Simulation summary

LuBa$_{2}$F$_{7}$ (No. 2) was studied in r2SCAN, where its V/N equals 16.5 Å³ per atom.